Computed values

With r²SCAN ΔSCF on r²SCAN+rVV10 geometries, we obtain for a B atom (bonded to 3 C, and to O of the surface) of intact adsorbed BMe3 on Ru(0001), with a quarter layer of O in hcp hollows (2×2) (coverage 0.99 per nm²) (remark: its lab check passed, but had no case like this) a B 1s core-electron binding energy (CEBE) from EF on a scale anchored to one measured line of 188.14 eV.
Calculations on a B atom (bonded to 3 Cl, and to N of the surface) of intact adsorbed BCl3 on Si(100)-(2×1), with one NH2 and one H on each dimer, and every NH2 on the same side of the row (coverage 0.85 per nm²) with HSE06 ΔSCF on r²SCAN+rVV10 geometries (remark: its lab check passed, but had no case like this) yield a BE(B 1s) relative to E_vac of the surface prior to adsorption (single-line experimental calibration) of 196.81 eV.
With HSE06 ΔSCF on r²SCAN+rVV10 geometries, we obtain for a B atom (bonded to 3 O of the surface) of the adsorbed product of the step O-H* + (O)2BCl* → (O)3B* + HCl (earlier: BCl3 binds at O-H and loses Cl as HCl, then the grafted group loses Cl as HCl to another O-H) on amorphous SiO2 with 4.1 OH per nm² (coverage 0.69 per nm²) (remark: its lab check passed, but had no case like this; one small patch, and a learned potential made the glass; the surface is metastable, as it has a lower form; the product may have lower forms) a BE(B 1s) relative to E_vac of the surface prior to adsorption (single-line experimental calibration) of 198.99 eV.
Calculations on a B atom (bonded to 3 Br) of gaseous boron tribromide (BBr3) (isolated molecule) with HSE06 ΔSCF on r²SCAN+rVV10 geometries yield a B 1s binding energy (referenced to the vacuum level, calibrated to one measured line) of 199.30 eV and a ΔBE(B 1s) vs. gas-phase BCl3 (reference B bonded to 3 Cl) of -0.68 eV.
Calculations on a B atom (bonded to 3 C) of gaseous trimethylborane (BMe3) (isolated molecule) with PBEsol ΔSCF on r²SCAN+rVV10 geometries yield a B 1s binding energy (referenced to the vacuum level, calibrated to one measured line) of 196.16 eV and a ΔBE(B 1s) vs. gas-phase BCl3 (reference B bonded to 3 Cl) of -3.82 eV.
Calculations on a B atom (bonded to 3 Cl, and to O of the surface) of intact adsorbed BCl3 on am-HfO2 with a surface OH concentration of 6.7 per nm² (coverage 0.84 per nm²) with PBEsol ΔSCF on r²SCAN+rVV10 geometries (remark: its lab check passed, but had no case like this; one small patch, and a learned potential made the glass; a bond of the surface opens) yield a BE(B 1s) relative to E_vac of the surface prior to adsorption (single-line experimental calibration) of 197.39 eV.
With PBEsol ΔSCF on r²SCAN+rVV10 geometries, we obtain for a B atom (in B2H6; bonded to 3 H, and to O of the surface) of reacted B2H6 (rearranged) on amorphous Al2O3 with 7.2 OH per nm² (coverage 0.90 per nm²) (remark: its lab check passed, but had no case like this; one small patch, and a learned potential made the glass; the surface is metastable, as it has a lower form; other products may be lower) a BE(B 1s) relative to E_vac of the surface prior to adsorption (single-line experimental calibration) of 195.65 eV.
With PBEsol ΔSCF on r²SCAN+rVV10 geometries, we obtain for a B atom (in B2H5; bonded to 3 H and B, and to Ni and Al of the surface) of reacted B2H6 (split into B2H5 (on Al and Ni) and H (on Ni)) on clean (110) surface of NiAl (coverage 1.08 per nm²) (remark: its lab check passed, but had no case like this; other products may be lower) a B 1s core-electron binding energy (CEBE) from EF on a scale anchored to one measured line of 189.04 eV.
Calculations on a B atom (bonded to 3 H, and to N of the surface) of intact adsorbed BH3 on β-Si3N4(0001) termination carrying 6.0 NH2 + 6.0 NH per nm² (coverage 0.67 per nm²) with HSE06 ΔSCF on r²SCAN+rVV10 geometries (remark: its lab check passed, but had no case like this) yield a BE(B 1s) relative to E_vac of the surface prior to adsorption (single-line experimental calibration) of 191.82 eV.
With RPBE ΔSCF on r²SCAN+rVV10 geometries, we obtain for a B atom (in B2H5; bonded to 3 H and B, and to 2 Rh of the surface; one of 2 alike) of reacted B2H6 (split into B2H5 (on Rh) and H (on Rh)) on bare Rh(111) (coverage 1.01 per nm²) (remark: its lab check passed, but had no case like this; other products may be lower) a B 1s core-electron binding energy (CEBE) from EF on a scale anchored to one measured line of 189.31 eV.